Relaxed structures from a DFT study of Cu(P(CH3)3)(acac) adsorbed on Al-terminated θ-CuAl2(001) precovered with 2.7 CH3CH(CH2)CH3 per nm²

They can include metastable forms and reference structures, such as a clean host or a free molecule. Learned potentials proposed many of the starting structures, and made any amorphous part.

A slab (Al80C28Cu31H61O2P), relaxed in rev-vdW-DF2 with the first 60 atoms held:
203
Lattice="13.5152 0 0 0 13.5152 0 0 0 32.5" pbc="T T F"
Al 2.275 0.068 6
Al 5.474 0.428 6
Al 13.447 2.275 6
Al 3.131 2.635 6
Al 7.681 2.771 6
Al 10.88 3.131 6
Al 5.338 4.978 6
Al 8.537 5.338 6
Al 13.087 5.474 6
Al 2.771 5.834 6
Al 10.744 7.681 6
Al 0.428 8.041 6
Al 4.978 8.177 6
Al 8.177 8.537 6
Al 2.635 10.384 6
Al 5.834 10.744 6
Al 10.384 10.88 6
Al 0.068 11.24 6
Al 8.041 13.087 6
Al 11.24 13.447 6
Cu 0 0 7.218
Cu 9.461 1.352 7.218
Cu 5.406 2.703 7.218
Cu 1.352 4.055 7.218
Cu 10.812 5.406 7.218
Cu 6.758 6.758 7.218
Cu 2.703 8.109 7.218
Cu 12.164 9.461 7.218
Cu 8.109 10.812 7.218
Cu 4.055 12.164 7.218
Al 3.987 0.924 8.435
Al 7.186 1.284 8.435
Al 11.736 1.419 8.435
Al 1.419 1.779 8.435
Al 9.393 3.627 8.435
Al 12.591 3.987 8.435
Al 3.627 4.122 8.435
Al 6.826 4.482 8.435
Al 1.284 6.33 8.435
Al 4.482 6.69 8.435
Al 9.033 6.826 8.435
Al 12.232 7.186 8.435
Al 6.69 9.033 8.435
Al 9.889 9.393 8.435
Al 0.924 9.529 8.435
Al 4.122 9.889 8.435
Al 12.096 11.736 8.435
Al 1.779 12.096 8.435
Al 6.33 12.232 8.435
Al 9.529 12.591 8.435
Cu 0 0 9.653
Cu 9.461 1.352 9.653
Cu 5.406 2.703 9.653
Cu 1.352 4.055 9.653
Cu 10.812 5.406 9.653
Cu 6.758 6.758 9.653
Cu 2.703 8.109 9.653
Cu 12.164 9.461 9.653
Cu 8.109 10.812 9.653
Cu 4.055 12.164 9.653
Al 5.505 0.438 10.772
Al 13.427 2.303 10.773
Al 3.125 2.614 10.836
Al 10.904 3.141 10.776
Al 5.326 5.004 10.777
Al 8.535 5.319 10.841
Al 2.8 5.85 10.768
Al 10.729 7.706 10.786
Al 0.431 8.027 10.845
Al 8.206 8.547 10.771
Al 2.622 10.412 10.789
Al 5.835 10.732 10.85
Al 0.099 11.248 10.76
Al 8.03 13.11 10.786
Al 11.235 13.43 10.84
Al 2.264 0.031 10.892
Al 7.673 2.731 10.902
Al 13.081 5.443 10.896
Al 4.969 8.145 10.889
Al 10.374 10.842 10.893
Cu 0.017 0.015 12.136
Cu 5.428 2.717 12.148
Cu 1.351 4.074 12.136
Cu 10.839 5.421 12.146
Cu 6.745 6.77 12.143
Cu 2.721 8.136 12.147
Cu 12.154 9.468 12.134
Cu 4.046 12.186 12.147
Cu 9.45 1.364 12.151
Cu 8.132 10.824 12.156
Al 11.824 1.704 12.988
Al 3.723 4.422 12.965
Al 9.12 7.109 12.986
Al 0.998 9.835 12.99
Al 12.109 11.761 13.048
Al 6.42 12.533 12.986
Al 3.967 0.975 13.052
Al 1.443 1.811 13.061
Al 9.401 3.666 13.071
Al 6.882 4.508 13.066
Al 1.312 6.363 13.084
Al 12.308 7.208 13.059
Al 6.702 9.061 13.069
Al 4.183 9.924 13.067
Al 9.598 12.611 13.063
Al 7.273 1.575 13.603
Al 12.716 4.25 13.566
Al 4.568 7.027 13.59
Al 9.991 9.673 13.587
Al 1.863 12.391 13.587
H 2.528 8.72 15.366
H 12.879 13.12 15.404
H 1.61 3.192 15.512
H 5.278 3.356 15.479
H 4.904 0.812 15.559
C 7.616 1.722 15.601
C 12.722 4.609 15.556
H 1.106 5.648 15.647
C 4.732 6.987 15.604
C 10.421 9.765 15.572
H 8.214 11.573 15.571
C 2.105 12.591 15.585
H 8.366 2.522 15.748
H 12.002 5.438 15.7
H 7.649 9.066 15.661
H 11.246 10.491 15.693
H 2.353 0.124 15.836
H 8.14 0.773 15.825
H 5.796 6.732 15.783
H 10.87 8.768 15.759
H 3.025 12.007 15.791
H 4.158 6.089 15.914
H 12.256 3.723 16.033
H 4.876 9.067 16.17
H 0.655 11.097 16.178
C 0.523 4.934 16.277
C 2.824 8.458 16.396
C 13.271 13.036 16.432
C 5.433 0.792 16.532
C 5.795 3.283 16.454
C 1.39 3.689 16.474
H 6.53 4.103 16.508
C 4.322 8.164 16.5
C 8.771 11.455 16.518
C 0.973 12.11 16.505
H 9.569 12.216 16.539
C 6.467 1.916 16.606
C 8.22 9.004 16.608
C 9.343 10.04 16.632
H 5.9 13.313 16.627
H 2.239 7.571 16.692
H 8.609 7.976 16.69
H 0.028 0.54 16.759
H 2.352 3.937 16.95
H 0.87 2.958 17.118
H 2.528 9.289 17.053
H 12.451 12.68 17.077
H 5.041 3.456 17.238
H 4.666 0.891 17.316
H 8.072 11.673 17.342
H 7.505 9.171 17.427
H 13.246 6.58 17.476
H 6.91 1.883 17.623
C 0.265 5.627 17.619
H 9.831 9.965 17.626
C 4.693 7.891 17.964
H 2.331 11.342 18.041
C 1.456 12.004 17.957
H 5.766 7.672 18.073
H 1.203 5.831 18.163
H 13.156 4.985 18.262
H 4.133 7.02 18.347
H 1.755 12.998 18.331
H 4.449 8.754 18.606
H 0.666 11.616 18.62
H 2.817 2.009 19.263
H 4.543 2.499 19.379
C 3.618 2.326 19.945
H 1.187 3.35 20.249
H 3.818 1.505 20.652
C 3.26 3.576 20.719
C 1.908 3.967 20.786
H 12.868 4.572 20.92
H 13.251 6.319 20.967
H 6.812 7.402 20.98
H 5.621 8.707 21.181
O 4.239 4.179 21.277
C 1.401 5.077 21.489
C 13.429 5.348 21.455
C 6.367 8.096 21.707
H 7.152 8.75 22.116
O 2.093 5.913 22.166
Cu 4.034 5.841 22.315
H 13.051 5.43 22.484
P 5.543 7.136 23.038
H 7.439 5.631 23.223
H 4.285 9.081 23.766
C 6.975 6.367 23.893
H 7.722 7.122 24.182
C 5.071 8.462 24.218
H 5.933 9.096 24.477
H 6.628 5.839 24.791
H 4.664 8.01 25.132

A slab (Al80C20Cu30H45), relaxed in rev-vdW-DF2 with the first 60 atoms held:
175
Lattice="13.5152 0 0 0 13.5152 0 0 0 25" pbc="T T F"
Al 2.275 0.068 6
Al 5.474 0.428 6
Al 13.447 2.275 6
Al 3.131 2.635 6
Al 7.681 2.771 6
Al 10.88 3.131 6
Al 5.338 4.978 6
Al 8.537 5.338 6
Al 13.087 5.474 6
Al 2.771 5.834 6
Al 10.744 7.681 6
Al 0.428 8.041 6
Al 4.978 8.177 6
Al 8.177 8.537 6
Al 2.635 10.384 6
Al 5.834 10.744 6
Al 10.384 10.88 6
Al 0.068 11.24 6
Al 8.041 13.087 6
Al 11.24 13.447 6
Cu 0 0 7.218
Cu 9.461 1.352 7.218
Cu 5.406 2.703 7.218
Cu 1.352 4.055 7.218
Cu 10.812 5.406 7.218
Cu 6.758 6.758 7.218
Cu 2.703 8.109 7.218
Cu 12.164 9.461 7.218
Cu 8.109 10.812 7.218
Cu 4.055 12.164 7.218
Al 3.987 0.924 8.435
Al 7.186 1.284 8.435
Al 11.736 1.419 8.435
Al 1.419 1.779 8.435
Al 9.393 3.627 8.435
Al 12.591 3.987 8.435
Al 3.627 4.122 8.435
Al 6.826 4.482 8.435
Al 1.284 6.33 8.435
Al 4.482 6.69 8.435
Al 9.033 6.826 8.435
Al 12.232 7.186 8.435
Al 6.69 9.033 8.435
Al 9.889 9.393 8.435
Al 0.924 9.529 8.435
Al 4.122 9.889 8.435
Al 12.096 11.736 8.435
Al 1.779 12.096 8.435
Al 6.33 12.232 8.435
Al 9.529 12.591 8.435
Cu 0 0 9.653
Cu 9.461 1.352 9.653
Cu 5.406 2.703 9.653
Cu 1.352 4.055 9.653
Cu 10.812 5.406 9.653
Cu 6.758 6.758 9.653
Cu 2.703 8.109 9.653
Cu 12.164 9.461 9.653
Cu 8.109 10.812 9.653
Cu 4.055 12.164 9.653
Al 5.293 4.974 10.746
Al 2.299 0.125 10.775
Al 5.518 0.4 10.759
Al 13.426 2.283 10.805
Al 7.668 2.784 10.822
Al 10.894 3.137 10.79
Al 8.54 5.369 10.837
Al 13.079 5.478 10.83
Al 2.772 5.801 10.783
Al 0.408 8.024 10.811
Al 5.001 8.207 10.823
Al 8.225 8.521 10.846
Al 2.576 10.402 10.767
Al 8.039 13.051 10.81
Al 11.229 13.362 10.751
Al 3.149 2.689 10.893
Al 10.715 7.709 10.893
Al 5.885 10.786 10.895
Al 10.372 10.81 10.857
Al 0.008 11.252 10.89
Cu 9.423 1.325 12.11
Cu 5.379 2.66 12.125
Cu 1.374 4.035 12.144
Cu 6.752 6.744 12.127
Cu 2.719 8.069 12.11
Cu 4.085 12.138 12.104
Cu 13.496 13.507 12.112
Cu 10.756 5.453 12.174
Cu 12.159 9.501 12.182
Cu 8.142 10.808 12.192
Al 3.978 0.863 13.05
Al 7.09 0.976 12.995
Al 11.72 1.469 13.02
Al 1.479 1.72 13.029
Al 9.295 3.567 13.028
Al 4.383 6.388 12.974
Al 4.135 9.843 13.039
Al 1.804 12.052 13.022
Al 9.789 12.601 13.009
Al 12.568 3.954 13.088
Al 6.724 4.414 13.051
Al 1.292 6.299 13.105
Al 12.336 7.171 13.075
Al 6.641 9.023 13.05
Al 0.983 9.546 13.061
Al 8.745 6.215 13.544
Al 10.11 9.977 13.542
Al 3.558 3.811 13.578
Al 12.421 11.786 13.589
Al 6.176 11.967 13.564
H 12.75 1.037 15.302
H 5.602 2.144 15.435
H 10.418 8.245 15.367
C 10.336 9.345 15.438
H 3.546 12.436 15.389
H 6.128 7.253 15.46
C 6.165 11.61 15.548
C 3.282 3.681 15.578
H 6.974 4.864 15.6
C 8.689 6.219 15.555
C 12.846 11.741 15.575
H 2.206 3.911 15.705
H 11.358 9.674 15.698
H 4.587 10.14 15.67
H 7.031 10.942 15.684
H 9.575 5.623 15.845
H 13.314 10.756 15.757
H 1.116 12.967 15.753
H 3.197 1.542 15.864
H 8.867 7.231 15.939
H 9.162 11.817 15.912
H 3.825 4.547 16.007
H 6.444 12.565 16.036
H 11.859 11.701 16.065
C 7.423 5.665 16.235
C 12.943 0.652 16.319
H 8.351 9.403 16.285
C 4.951 11.011 16.263
C 0.153 12.823 16.287
C 5.158 2.219 16.442
C 3.642 2.421 16.377
C 6.367 6.757 16.416
C 3.806 12.012 16.375
C 9.371 9.727 16.573
H 11.968 0.555 16.826
H 0.014 1.419 16.85
H 5.43 6.352 16.83
C 9.329 11.236 16.835
H 2.905 11.546 16.795
H 5.633 3.074 16.949
H 5.427 1.307 16.997
H 4.09 12.852 17.032
H 6.737 7.53 17.11
H 10.28 11.573 17.276
H 8.454 4.173 17.457
H 8.526 11.492 17.542
C 7.764 5.022 17.584
H 6.131 9.735 17.593
C 5.325 10.481 17.654
C 0.467 12.391 17.727
C 3.054 2.469 17.793
H 1.961 2.594 17.766
H 9.759 7.917 17.758
H 0.958 11.407 17.757
C 9.743 9.009 17.879
H 6.861 4.656 18.099
H 8.252 5.758 18.244
H 10.747 9.324 18.207
H 4.462 10.012 18.153
H 1.119 13.119 18.235
H 5.678 11.307 18.294
H 13.047 12.311 18.307
H 3.279 1.547 18.355
H 3.474 3.319 18.356
H 9.032 9.255 18.685
